DFT results

rhombohedral Sr4SnO6 [R-3c, No. 167] was studied in r2SCAN, where its formation energy equals -2.74 eV/atom.
Within r2SCAN, Li2MgGeO4 [Pmn21] is found to have a formation energy of -2.36 eV/atom.
monoclinic In2Te2BrCl [Pm, No. 6] was studied in optB86b-vdW, where its formation energy equals -0.60 eV/atom.
Within PBEsol, orthorhombic Ge4Ir4Sb2S7 [Cmc21, No. 36] is found to have a formation energy of -0.50 eV/atom.
Within PBEsol, tetragonal ZrTiN2 [P4/mmm, No. 123] is found to have a formation energy of -1.84 eV/atom.
Within r2SCAN+rVV10, orthorhombic OsSbP [Pmn21, No. 31] is found to have a formation energy of -0.28 eV/atom.
hexagonal IrSb [P63/mmc, No. 194] was studied in r2SCAN, where its formation energy equals -0.23 eV/atom.
monoclinic CsScSn2O6 [P2/m, No. 10] was studied in r2SCAN+rVV10, where its formation energy equals -2.35 eV/atom.
Within r2SCAN+rVV10, Tl4(I2)(IO3)2I2 [P-1] is found to have a formation energy of -0.53 eV/atom.
Within r2SCAN+D4, tetragonal niobium oxide trichloride (NbOCl3) [P-421m, No. 113] is found to have a formation energy of -1.98 eV/atom. Measurements on NbOCl3 (P42/mnm) find a formation enthalpy of -879.5 kJ/mol, or -1.823 eV/atom (298 K).
cubic YMgPt2 [Fm-3m, No. 225] was studied in r2SCAN, where its formation energy equals -1.06 eV/atom.
CsRbCoH5 [Amm2] was studied in r2SCAN, where its formation energy equals -0.19 eV/atom.
LiY3SiSe6S [P63] was studied in r2SCAN+rVV10, where its formation energy equals -1.73 eV/atom.
Within r2SCAN+rVV10, orthorhombic RbSrPSe2S2 [Pnma, No. 62] is found to have a formation energy of -1.29 eV/atom.
rhombohedral mercuric fluorosilicate (HgSiF6) [R-3, No. 148] was studied in r2SCAN, where its formation energy equals -2.74 eV/atom.
monoclinic Nb5Co3B10 [C2/m, No. 12] was studied in r2SCAN, where its formation energy equals -0.69 eV/atom.